Calculated properties

B2PAs (P3m1), (0001)-plane biaxial strain: +2.4%, cell clamped out of plane; PET-OMat-S (machine-learned potential); strain energy per atom 17.19 meV per atom; half-trace of the in-plane stress tensor (compression negative) 8.566 GPa
Ni3ZnO7 (R-3), ε_biax = +2% in the (0001) plane; DFT (PBEsol); strain energy per atom 8.118 meV per atom; half-trace of the in-plane stress tensor (compression negative) 6.630 GPa
InAlAs2 (P3m1), ε_biax = -2% in the (11-20) plane; PET-OMAD-S (machine-learned potential); strain energy per atom 6.954 meV per atom; half-trace of the in-plane stress tensor (compression negative) -2.179 GPa
La2CdPtO6 (R-3), +1.2% [1-100] uniaxial strain; PET-OMAD-S+D3(BJ) (machine-learned potential); strain energy per atom 0.256 meV per atom; uniaxial normal stress (compression negative) 0.865 GPa
scrutinyite (PbO2), -1.6% [001] uniaxial strain; DFT (r2SCAN); strain energy per atom 1.569 meV per atom; uniaxial normal stress (compression negative) -2.097 GPa
CaLa2CoBi (Imma), ε_biax = -1% in the (001) plane; SevenNet-l3i5 (machine-learned potential); strain energy per atom 0.989 meV per atom; half-trace of the in-plane stress tensor (compression negative) -0.507 GPa
CoNi5 (C2/m), ε_biax = -2% in the (001) plane; MEAM (force field); strain energy per atom 12.19 meV per atom; half-trace of the in-plane stress tensor (compression negative) -9.428 GPa
Co4ZnSi3 (R3), (0001)-plane biaxial strain: -2.4%, cell clamped out of plane; DFT (r2SCAN) (remark: doubtful); strain energy per atom 22.25 meV per atom